Computed values

H-transfer step from adsorbed Ir(CH2CHCH2)3 to the Ir(111) surface, Ir(CH2CHCH2)3* → Ir(CH2CHCH2)2(CH2CHCH)* + H* by optB88-vdW//rev-vdW-DF2 (remark: the same calculation in rev-vdW-DF2 missed its lab check) -> activation barrier from the adsorbed reactant 0.28 eV, energy of the transition state relative to the gas-phase reactant -1.13 eV
reaction Ru(acac)2(CO)2* → Ru(acac)2(CO)* + CO* on Ru(10-15) precovered with 5.9 Al per nm², 1.69 nm² cell, acac: acetylacetonate by r²SCAN+rVV10//rev-vdW-DF2 (remark: the same calculation in rev-vdW-DF2 missed its lab check on clean surfaces' barriers) -> activation barrier from the adsorbed reactant 1.08 eV, energy of the transition state relative to the gas-phase reactant -4.00 eV
O-transfer step from adsorbed CH3O to the Rh(100) surface, CH3O* → CH3* + O* by RPBE//rev-vdW-DF2 -> activation barrier from the adsorbed reactant 1.57 eV
reaction MoH2(EtCp)2* → MoH2(cyclo[C(CH2CH2)CHCHCHCH])(EtCp)* + H* on Mo(110) precovered with 9.1 O per nm², 1.75 nm² cell by RPBE//rev-vdW-DF2 (remark: an adsorbate's ring lies on the surface, and has nearly left its metal) -> activation barrier from the adsorbed reactant 1.45 eV